Formula & Symmetry & Theory & Remark & Result \\
\hline
Ir$_3$Ru$_3$MoTi & No. 99 & BLYP & doubtful: it includes the strain energy of another functional's geometry & E$_{form}$ -0.3 eV atom⁻¹ \\
BiSbS$_3$ & No. 5 & PBE & - & cell volume per atom 29 Å^3/atom \\